{"formula": "PH3 adsorbed on α-cristobalite SiO2(101) with a mixed termination of 2.4 trimethylsiloxy and 2.4 OH nm⁻²", "case": "adsorbed without dissociation, 0.61/nm²", "xc": "ωB97M-V//r²SCAN+rVV10", "remark": "not checked against measurements; one of several forms of this termination", "adsorbate binding energy E_b (more negative = stronger binding) [eV]": -0.37}
{"formula": "SiH2(NEt2)2 adsorbed on bare anatase TiO2(101)", "case": "adsorbed without dissociation, 0.52/nm²", "xc": "rev-vdW-DF2//r²SCAN+rVV10", "remark": "not checked against measurements; partly dissociated, with a bond stretched by over 18%; at best metastable, as a reacted form is lower in r2SCAN+rVV10", "adsorbate binding energy E_b (more negative = stronger binding) [eV]": -0.95}
{"formula": "Pd", "sg": "Fm-3m, cubic", "case": "H interstitial at the 1/2⟨110⟩ edge dislocation, 1/2⟨110⟩(111) slip system, dislocation line along ⟨112⟩, one defect every 9.5 Å along the dislocation", "xc": "DFT-PBEsol", "shortest interatomic distance to H in the bulk crystal [Å]": 1.96, "Löwdin charge of H in the bulk [e]": -0.11}
{"formula": "gaseous TiCp(NH2)3", "case": "name: triamido(cyclopentadienyl)titanium", "xc": "PBE0-D3(BJ)//ωB97X-D3(BJ)", "remark": "not checked against measurements", "IE_v [eV]": 8.06, "IE_ad (rearranged cation structure) [eV]": 7.57, "adiabatic electron affinity [eV]": 0.25, "vertical detachment energy of the anion [eV]": 0.78}
{"formula": "a-Si3N4 with 4.3 NH2/nm² and 4.3 NH/nm²", "case": "Mo(CO)6 adsorbed on a full inhibitor layer of HCOOH (bound by HCOOH + NH2* → CHO2* + NH3; 4.3 per nm²), less one molecule per cell,, 1.16 nm² surface unit cell, gas-phase pressure of 10 Pa", "xc": "transition-state theory on HSE06-D3(BJ)//r²SCAN+rVV10", "remark": "not checked against measurements; one patch of a glass that a learned potential made; the slab has a lower form; with estimated vibrations", "log10(equilibrium coverage) of the molecularly adsorbed species at 250 °C, as a fraction of sites and with reactions neglected": -6.6}
{"formula": "the gas-phase dissociative electron attachment e⁻ + Si(SiH3)Cl3 → SiCl3⁻ + SiH3", "xc": "ωB97M-V//ωB97X-D3(BJ)", "remark": "not checked against measurements", "thermochemical threshold at 0 K [eV]": 0.33}
{"formula": "AlF* + H* → Al* + HF* on Al/Rh-terminated RhAl(110)", "xc": "RPBE//rev-vdW-DF2", "remark": "no saddle was found on the path; the top lies below the separated reactants or products", "barrier along the proposed path, relative to the separately adsorbed reactants [eV]": 2.41}
{"formula": "amorphous InGaZnO4 (cooled at 270 K/ps)", "case": "O atom (bonded to 1 In and 2 Ga; 2.63 Å from the defect) at an O vacancy holding one H (charge +1; as H on metal; the missing O was bonded to 2 In and 2 Ga; nearest metals Ga at 1.9 Å, In at 2.2 Å, Ga at 2.6 Å, In at 2.8 Å and In at 3.5 Å)", "xc": "DFT (r2SCAN)", "remark": "not checked against measurements; a learned potential made the glass; without the cell's charged background, about 0.2 eV higher per unit of positive charge; with the core hole its sign may differ", "initial-state O 1s binding energy relative to the average for oxygen in the defect-free film [eV]": 0.03, "ΔE_B(O 1s, initial state) with respect to the same site in the defect-free cell [eV]": 0.12}
{"formula": "alpha-phase Al2O3 with a clean exposed (0001) plane", "case": "ordered monolayer of the carboxylic acid C7H6O2 (R-COOH → RCOO* + H*, R = phenyl, H* on a surface anion), molecular coverage 2.56 nm⁻², 1 per periodic cell", "xc": "BEEF-vdW on rev-vdW-DF2 geometries", "remark": "not checked against measurements", "SAM formation energy per molecule vs the unfunctionalized surface and gas-phase precursor (negative if exothermic) [eV]": -2.18}
{"formula": "wurtzite GaN co-doped with Ca (8.33% of cation sites) and Ge (8.33% of cation sites)", "case": "no applied stress, one SQS realization with cell contents Ga40Ca4Ge4N48", "xc": "r²SCAN+rVV10", "effective coordination number of gallium": 3.9, "average bond length of Ga [Å]": 1.946, "effective coordination number of calcium": 4.0, "average bond length of Ca [Å]": 2.238, "effective coordination number of germanium": 3.9, "average bond length of Ge [Å]": 1.891}
{"formula": "TaN", "sg": "P-6m2, hexagonal", "case": "Ni diffusion via vacancies, replacing nitrogen, with a nitrogen-site vacancy as its partner", "xc": "RPBE on r²SCAN geometries", "remark": "not checked against measurements; activation energies built on it missed their lab check", "in-plane migration barrier, (001) plane [eV]": 2.89, "upper limit on the migration energy for diffusion in all three dimensions [eV]": 5.26, "highest saddle-point energy for solute jumps, relative to the most stable solute–vacancy pair [eV]": 0.41}
{"formula": "NiAl", "sg": "Pm-3m, cubic", "case": "Ru(Al) center, Δμ_i ≤ 0 and vacancy E_f ≥ 0 as the only bounds on the rich limits, no limits from other compounds", "xc": "PBEsol on r²SCAN geometries", "remark": "not checked against measurements", "solution energy of Ru under Ni-rich conditions, relative to bulk Ru [eV]": 0.81, "solution energy of Ru under Al-rich conditions, relative to bulk Ru [eV]": 1.93}
{"formula": "solid Hf(C16H20)(BH4)2 (C16H20 has SMILES CC(C)(c1ccc[cH-]1)C(C)(C)c1ccc[cH-]1)", "case": "molecular crystal, space group P-1, 2 formula units per primitive cell, hypothetical packing copied from the Zr analogue", "xc": "rev-vdW-DF2", "remark": "this method missed its lab check on differences between like compounds; this functional's sublimation energies depend on the pseudopotentials", "static sublimation energy without vibrational contributions [kJ mol⁻¹]": 135.4, "enthalpy of sublimation at 298 K, estimated as the static sublimation energy minus 2RT [kJ mol⁻¹]": 130.4, "cohesive energy of the crystal relative to unrelaxed molecules [kJ mol⁻¹]": 138.1, "energy of the gas-phase optimised molecule relative to the isolated molecule in its crystal conformation [kJ mol⁻¹]": -2.7}
{"formula": "isolated slab with 5 metal-atom layers built from bulk P21/c HfO2 in the (111) orientation", "case": "H2O uptake: 3 per 49 Å² per face", "xc": "one-shot HSE06 on r²SCAN+rVV10 orbitals and geometries", "remark": "not checked against measurements; sensitive to the arrangement of H; the k-mesh can miss a band edge", "electron affinity (EA) based on the bulk conduction band edge, averaged over the top and bottom surfaces [eV]": 1.65}
{"formula": "otherwise bare Si(001)-2×1", "case": "band of the bend of SiH bonded to three Si (2 modes per cell) at the reacting site after the step SiH2* → SiH* + H* (bridging neighbouring atoms of two dimers in one row (Si and Ge)), slab model with a cell area of 2.4 nm²", "xc": "r²SCAN+rVV10", "remark": "the product may have lower forms", "intensity-weighted mean harmonic frequency [cm⁻¹]": 614, "harmonic frequency ω of the deuterated analog (D for H) [cm⁻¹]": 454}
{"formula": "gas-phase silylation MoCp(CO)2(NO) + SiH4 → Mo(SiH3)(CO)2(NO) + CpH", "xc": "transition-state theory with Eckart tunneling on ωB97M-V//ωB97X-D3(BJ)", "remark": "not checked against measurements", "log₁₀ reaction probability per collision (100 °C, high-pressure limit)": -37.4, "log₁₀ reaction probability per collision (200 °C, high-pressure limit)": -30.4, "log₁₀ reaction probability per collision (300 °C, high-pressure limit)": -25.8, "log₁₀ reaction probability per collision (400 °C, high-pressure limit)": -22.5}